First-principles data

DFT-PBEsol predicts that AlScO3 (I4/mcm) (remark: doubtful: it includes the strain energy of another functional's geometry) has a formation energy per atom of -3.15 eV/atom.

DFT-PBEsol predicts that GaAgOSe (R3m) has a formation energy per atom of -0.51 eV/atom.

revPBE predicts that AuNaO (Cmme) has a formation energy per atom of -0.71 eV/atom.

DFT-PBEsol predicts that HfSi (Cmmm) (remark: doubtful: it includes the strain energy of another functional's geometry) has a formation energy per atom of -0.53 eV/atom. When HfSi (Pnma) is measured, the formation enthalpy is -34 kcal/mol (298 K, listed as formation energy).

DFT-PBE gives Al2CoO4 (Fd-3m) (remark: doubtful: it includes the strain energy of another functional's geometry) a formation energy per atom of -2.39 eV/atom. Experiment gives Al2CoO4 (Fd-3m) a formation enthalpy of -1947 kJ/mol (298 K).

PET-OMAD-S (machine-learned potential) gives Bi4K2S7 (C2/c) a formation energy per atom of -0.60 eV/atom.

DFT-PBEsol predicts that Co4B3 (C2/c) has a formation energy per atom of -0.34 eV/atom.

rev-vdW-DF2 gives SnGeS2 (P1) a formation energy per atom of -0.49 eV/atom.

DFT-PBEsol predicts that BiInAg4 (P-6m2) has a formation energy per atom of 0.09 eV/atom.

DFT-PBE predicts that Sn4PdCo (P4/mmm) (remark: doubtful: it includes the strain energy of another functional's geometry) has a formation energy per atom of -0.19 eV/atom.

optB88-vdW predicts that AlV3C2 (P6_3/mmc) (remark: doubtful: it includes the strain energy of another functional's geometry) has a formation energy per atom of -0.63 eV/atom.

SevenNet-l3i5 (machine-learned potential) gives AlNiAg (R3m) a formation energy per atom of -0.08 eV/atom.